Calculated properties

| Crystal | System | Functional | Remark | Result |
|---|---|---|---|---|
| amorphous WO3 with 4.1 OH per nm² (a model of tungsten's native oxide) | reaction Ru(chd)(CO)3 → C9H7O3Ru* + H* (by C-H scission; Ru(chd)(CO)3 = tricarbonyl(1,3-cyclohexadiene)ruthenium), 1.46 nm² cell | rev-vdW-DF2//r²SCAN+rVV10 | not checked against measurements; one patch of a glass that a learned potential made; the product isn't quite the equation's | energy change of reaction from isolated reactants to adsorbed products 0.48 eV |
| native oxide of molybdenum, modeled as amorphous MoO$_{3}$ with 4.1 OH per nm² | reaction [C5H4N]H* + MoCl5 → [C5H4N]MoCl4* + HCl at a full inhibitor layer of pyridine (bound by pyridine → C5H4N* + H*; 2.0 per nm²), less one molecule per cell,, 1.46 nm² cell | r²SCAN+rVV10 | not checked against measurements; one patch of a glass that a learned potential made | energy change of reaction from isolated reactants to adsorbed products -0.07 eV; ΔE, separated reactants → separated products 0.55 eV |
| Si(100)-(2×1), with one H on each dimer atom, carrying the product of Si-H* + Ru(C6H6)(chd) → Si-Ru(C6H6)(chd·H)* | reaction Ru(C6H6)(chd·H)* + H2 → Ru(chd·H)(H2)* + C6H6 (with the co-reactant's H-H bond parted), 1.18 nm² cell | ωB97M-V//r²SCAN+rVV10 | not checked against measurements | ΔE, separated reactants → separated products 0.08 eV |
| Ru(dmpd)2-dosed a-HfO$_{2}$, 6.7 OH/nm², i.e. O-H* + Ru(dmpd)2 → O-Ru(dmpd)* + Hdmpd | reaction Ru(dmpd)* + H2 → RuH* + Hdmpd, 1.19 nm² cell | r²SCAN+rVV10 | not checked against measurements; a structure isn't fully relaxed; one patch of a glass that a learned potential made; the precursor's own reaction is doubtful; the reference surface relaxed to a lower form | ΔE, separated reactants → separated products 3.37 eV; ΔE$_{des}$ (gaseous product) 3.59 eV |
| bare TiN(100) | reaction Ru(chd)(CO)3 → Ru(chd)(CO)2* + CO* (Ru(chd)(CO)3 = tricarbonyl(1,3-cyclohexadiene)ruthenium) at a full inhibitor layer of 3-hexyne (bound by hexyne → C6H9* + ½ H2; 2.8 per nm²), less one molecule per cell,, 1.78 nm² cell | r²SCAN+rVV10 | not checked against measurements | energy change of reaction from isolated reactants to adsorbed products -0.19 eV |
| clean Mo(110) | reaction MoO2Cl2 → MoO2Cl2* (between the inhibitors) at a full inhibitor layer of 1-octanethiol (bound by OctSH → C8H17S* + ½ H2; 5.9 per nm²), less one molecule per cell,, 1.54 nm² cell | optB88-vdW//r²SCAN+rVV10 | not checked against measurements; the reference layer relaxed to a lower form | energy change of reaction from isolated reactants to adsorbed products -2.80 eV |
| clean W(110) | reaction C8H10N* + H2 → PhNMe2 + H* at a full inhibitor layer of N,N-dimethylaniline (bound by PhNMe2 → C8H10N* + ½ H2; 2.0 per nm²), 1.48 nm² cell | RPBE//r²SCAN+rVV10 | r2SCAN+rVV10 missed its lab check on layers' densities and losses; other bonds change too | energy change of reaction from isolated reactants to adsorbed products -0.77 eV; ΔE, separated reactants → separated products -0.98 eV; ΔE$_{des}$ (gaseous product) -0.20 eV |
| disordered RuO$_{2}$ on Ru(0001) with an OH density of 3.8 nm⁻² (ruthenium native-oxide model) | reaction O-H* + hexyne → O-(hexyne·H)* (hexyne = 3-hexyne), 1.57 nm² cell | rev-vdW-DF2//r²SCAN+rVV10 | not checked against measurements; a structure isn't fully relaxed; its electronic state is in doubt; one patch of a glass that a learned potential made; other bonds change too | energy change of reaction from isolated reactants to adsorbed products -1.51 eV |
| hydroxylated (0001) face of hexagonal La$_{2}$O$_{3}$ at an areal OH density of 10.0 nm⁻² | reaction O-H* + MoO2Cl2 → O-MoOCl2(OH)*, 1.20 nm² cell | rev-vdW-DF2//r²SCAN+rVV10 | not checked against measurements; other bonds change too; the slab has a lower form; the surface has many forms, and lower ones may exist | energy change of reaction from isolated reactants to adsorbed products -2.01 eV |
| non-crystalline Si$_{3}$N$_{4}$ with areal densities of 4.3 F and 4.3 NH per square nanometre | reaction N-H* + Hf(NEtMe)4 → N-Hf(NEtMe)3* + HNEtMe (Hf(NEtMe)4 = tetrakis(ethylmethylamido)hafnium), 1.16 nm² cell | optB88-vdW//r²SCAN+rVV10 | not checked against measurements; its edge-sharing tetrahedra may be unusually reactive; one patch of a glass that a learned potential made; the slab has a lower form | energy change of reaction from isolated reactants to adsorbed products -1.83 eV; ΔE, separated reactants → separated products -1.22 eV; ΔE$_{des}$ (gaseous product) 0.61 eV |
| hydroxylated rutile SnO$_{2}$(110) surface, terminal OH density 4.7 nm⁻² and bridging OH density 4.7 nm⁻² | reaction O-[C3H9Si]* + HfCl4 → O-HfCl3* + [C3H9Si]Cl at a full inhibitor layer of (dimethylamino)trimethylsilane (bound by SiMe3(NMe2) + H* → SiC3H9* + C2H7N; 2.3 per nm²), 1.29 nm² cell | rev-vdW-DF2//r²SCAN+rVV10 | not checked against measurements; sensitive to the slab's thickness | energy change of reaction from isolated reactants to adsorbed products 0.22 eV; ΔE, separated reactants → separated products -0.05 eV |
| bare amorphous Al2O3 | reaction Mo(PhEt)2 → Mo(PhEt)* + PhEt (Mo(PhEt)2 = bis(ethylbenzene)molybdenum), 1.11 nm² cell | rev-vdW-DF2//r²SCAN+rVV10 | not checked against measurements; one patch of a glass that a learned potential made | ΔE, separated reactants → separated products 0.08 eV |
| amorphous SiO2 with 4.1 OH per nm² | reaction O-H* + Co(iPr-amd)2 → O-Co(iPr-amd)* + HiPr-amd (Co(iPr-amd)2 = bis(N,N'-diisopropylacetamidinato)cobalt) at a full inhibitor layer of (dimethylamino)trimethylsilane (bound by SiMe3(NMe2) + H* → SiC3H9* + C2H7N; 2.8 per nm²), 1.45 nm² cell | ωB97M-V//r²SCAN+rVV10 | not checked against measurements; one patch of a glass that a learned potential made; the slab has a lower form | ΔE, separated reactants → separated products 0.53 eV |
| wurtzite CoO(0001) with 5.7 bridging OH per nm² (a model of native cobalt oxide) | reaction O-H* + HfCl4 → O-HfCl3* + HCl at a full inhibitor layer of (dimethylamino)trimethylsilane (bound by SiMe3(NMe2) + H* → SiC3H9* + C2H7N; 2.8 per nm²), 1.40 nm² cell | HSE06-D3(BJ)//r²SCAN+rVV10 | not checked against measurements; other bonds change too; the inhibitors move aside, over an unknown barrier | ΔE, separated reactants → separated products -0.29 eV |
| clean CoSi$_{2}$(111) surface with Si-Co-Si trilayer termination | reaction C5H14NSi* → CH3* + C4H11NSi* at a full inhibitor layer of (dimethylamino)trimethylsilane (bound by SiMe3(NMe2) → SiC5H14N* + H*; 2.7 per nm²), 1.10 nm² cell | rev-vdW-DF2//r²SCAN+rVV10 | r2SCAN+rVV10 missed its lab check on layers' densities and losses; the products may lie far above their lowest places | reaction energy excluding product desorption 0.39 eV |
| clean Cu(111) | reaction CoCp(CO)2 → Co(C5H5)(CO)* + CO* (CoCp(CO)2 = dicarbonyl(cyclopentadienyl)cobalt) at a full inhibitor layer of acetylacetone (enol) (bound by Hacac → C5H7O2* + ½ H2; 2.7 per nm²), less one molecule per cell,, 1.48 nm² cell | rev-vdW-DF2//r²SCAN+rVV10 | not checked against measurements; the inhibitors move aside, over an unknown barrier | energy change of reaction from isolated reactants to adsorbed products -0.93 eV |
| TiC (100), bare | reaction MoOCl4 → MoCl4* + O*, 1.21 nm² cell | r²SCAN+rVV10 | not checked against measurements | reaction energy with the products still adsorbed and the surface annealed, referenced to the separated reactants -4.50 eV |
| uncovered WC(0001) terminated by W | reaction Hf(NEtMe)4 → Hf(NEtMe)3* + NEtMe* (Hf(NEtMe)4 = tetrakis(ethylmethylamido)hafnium), 0.88 nm² cell | RPBE//r²SCAN+rVV10 | not checked against measurements | energy change of reaction from isolated reactants to adsorbed products 1.14 eV |
| amorphous InGaZnO4 with 6.9 OH per nm² | reaction O-H* + Ru(PhEt)(Et-chd) → O-Ru(Et-chd)(PhEt·H)* (Ru(PhEt)(Et-chd) = (1-ethyl-1,4-cyclohexadiene)(ethylbenzene)ruthenium), 1.16 nm² cell | optB88-vdW//r²SCAN+rVV10 | not checked against measurements; one patch of a glass that a learned potential made; the slab has a lower form | energy change of reaction from isolated reactants to adsorbed products -0.77 eV |
| bare Ru(0001) | reaction NiCp2 → C10H9Ni* + H* (by C-H scission; NiCp2 = bis(cyclopentadienyl)nickel) at a full inhibitor layer of aniline (bound by aniline → C6H6N* + ½ H2; 1.9 per nm²), less one molecule per cell,, 1.57 nm² cell | rev-vdW-DF2//r²SCAN+rVV10 | not checked against measurements | energy change of reaction from isolated reactants to adsorbed products -3.53 eV |
| bare TaN(100), cubic phase, distorted | reaction C2H3O2* → CH3* + CO2 at a full inhibitor layer of acetic acid (bound by AcOH → C2H3O2* + ½ H2; 5.2 per nm²), 1.54 nm² cell | optB88-vdW//r²SCAN+rVV10 | r2SCAN+rVV10 missed its lab check on layers' densities and losses; a structure isn't fully relaxed; the ideal slab's distortion is peculiar to this cell | E$_{rxn}$, separated final state 2.69 eV; ΔE$_{des}$ (gaseous product) 0.66 eV |
| H-terminated Si$_{0.5}$Ge$_{0.5}$(100)-(2×1) (one H per dimer atom) | reaction Ge-H* + Ru(dmbd)(CO)3 → Ge-Ru(CO)3(dmbd·H)* (Ru(dmbd)(CO)3 = tricarbonyl(2,3-dimethylbutadiene)ruthenium), 1.22 nm² cell | ωB97M-V//r²SCAN+rVV10 | not checked against measurements; one random arrangement of the alloy | energy change of reaction from isolated reactants to adsorbed products -0.58 eV |
| bare NiAl(110) | reaction Hf(OtBu)4 → C16H35HfO4* + H* (by C-H scission; Hf(OtBu)4 = tetrakis(tert-butoxo)hafnium), 0.92 nm² cell | RPBE//r²SCAN+rVV10 | not checked against measurements | energy change of reaction from isolated reactants to adsorbed products 3.43 eV |
| hydroxylated wurtzite ZnO(0001) (5.6 bridging OH/nm²) | reaction O-[C3H9Si]* + MoCl5 → O-MoCl4* + [C3H9Si]Cl at a full inhibitor layer of (dimethylamino)trimethylsilane (bound by SiMe3(NMe2) + H* → SiC3H9* + C2H7N; 2.8 per nm²), 1.44 nm² cell | r²SCAN+rVV10 | not checked against measurements; a surface atom is drawn up, over an unknown barrier; may be too low, as electrons probably enter the slab's coarsely sampled conduction band; other bonds change too; the polar slab has an unscreened field | energy change of reaction from isolated reactants to adsorbed products -2.16 eV; ΔE, separated reactants → separated products -2.14 eV |
| Ge(100)-(2×1), with one H on each dimer atom | reaction Ge-H* + AsH3 → Ge-AsH2* + H2, 1.28 nm² cell | ωB97M-V//r²SCAN+rVV10 with a CCSD(T) cluster correction | not checked against measurements | energy change of reaction from isolated reactants to adsorbed products -0.57 eV; ΔE, separated reactants → separated products -0.50 eV; ΔE$_{des}$ (gaseous product) 0.08 eV |
| Cu$_{2}$O(100) with a bridging OH density of 5.6 nm⁻², as a model of the native oxide on Cu | reaction O-H* + MoO2(acac)2 → O-MoO2(acac)* + Hacac (MoO2(acac)2 = bis(acetylacetonato)dioxomolybdenum), 1.43 nm² cell | HSE06-D3(BJ)//r²SCAN+rVV10 | not checked against measurements; a structure isn't fully relaxed | energy change of reaction from isolated reactants to adsorbed products -1.01 eV; ΔE$_{des}$ (gaseous product) 0.07 eV |
| bare Pt(111) | reaction MoCl5 → MoCl4* + Cl* at a full inhibitor layer of pyridine (bound by pyridine → C5H4N* + ½ H2; 4.2 per nm²), less one molecule per cell,, 1.67 nm² cell | optB88-vdW//r²SCAN+rVV10 | not checked against measurements; its electronic state is in doubt; the inhibitors move aside, over an unknown barrier | energy change of reaction from isolated reactants to adsorbed products -1.85 eV |